DFT results

YB6(111) (Pm-3m)/BaMg2As2(0001) (P-3m1); r²SCAN+rVV10 (remark: this method failed a lab check: work of separation); work of separation: 0.899 J/m²
ZrSi(001) (Cmcm) on top of MgGeO3(110) (C2/c); r²SCAN+rVV10 with HSE06 band edges (remark: this method failed a lab check: a barrier's change between two metals on one substrate); electron barrier: 0.249 eV; hole barrier: 4.34 eV
monolayer WSe2 on VS2; r²SCAN+rVV10 with HSE06 band edges (remark: this method failed a lab check: a barrier's change between two contacts, against spectra); electron barrier: 1.75 eV; hole barrier: 0.00296 eV
I-42d AgInSe2(110) on Pnma Ca2SiO4(100); r²SCAN+rVV10; work of separation: 0.756 J/m²; shortest distance across: 2.19 Å; interface dipole: 2.93 eV
vertical ZrS2/Mo0.5W0.5Se2 heterostructure of monolayers; r²SCAN+rVV10 with HSE06 band edges (remark: this method failed a lab check: barrier for holes); hole barrier from the lower sheet into the upper: 1.48 eV
Fm-3m Ag(100) on P4/nmm CaHBr(001); r²SCAN+rVV10; shortest distance across: 3.11 Å; interface dipole: 0.671 eV
SrAu2O4(110) (I41/a)/CuGaSe2(110) (I-42d); r²SCAN+rVV10; work of separation: 1.57 J/m²; shortest distance across: 1.83 Å; interface dipole: -0.613 eV
Ni2Si contact to Cd2SeTe(110); r2SCAN; interface energy: 1.44 J/m²
PtCoO2(01-12) (R-3m)/HfO2(110) (Fm-3m); r²SCAN+rVV10; shortest distance across: 1.83 Å; interface dipole: 1.00 eV
Ag2 Al1 Ga1 Te4 (I-4, tetragonal); r2SCAN; volume: 30.7 Å³ per atom
FePt(001) (P4/mmm) on top of GaN(11-20) (P63mc); r²SCAN+rVV10 with HSE06 band edges (remark: this method failed a lab check: a barrier's change between two metals on one substrate); electron barrier: 0.793 eV; hole barrier: 2.41 eV
YSe(100) (Fm-3m)/Ce2N2Se(01-11) (P-3m1); r²SCAN+rVV10 (remark: this method failed a lab check: work of separation); work of separation: 1.28 J/m²
P63/mmc Tb(0001) on P63/mcm Hf5Si3(10-11); r²SCAN+rVV10; work of separation: 2.97 J/m²; shortest distance across: 2.83 Å; contact potential: -0.597 eV
P63mc CdSe(11-20) on Pm-3m K3AuO(110), fit 2; r²SCAN+rVV10; work of separation: 0.307 J/m²; shortest distance across: 3.17 Å; interface dipole: 2.76 eV
Ga2O3(0001) (corundum type)/Ni(001) interface; r²SCAN+rVV10 (remark: this method failed a lab check: a work of adhesion's change between two substrates); work of separation: 1.88 J/m²; work of adhesion (at most twice the metal's surface energy): 1.88 J/m²; contact angle: 111 degrees
MoSi2(110) (I4/mmm) on top of SrZnF4(112) (I41/a), coincidence cell 3; r²SCAN+rVV10 with HSE06 band edges (remark: this method failed a lab check: a barrier's change between two metals on one substrate); electron barrier: 2.36 eV; hole barrier: 5.29 eV